According to MACE-MPA-0 (machine-learned potential), L12 NbZn3 (Pm-3m) has a bulk elastic modulus of 168 GPa.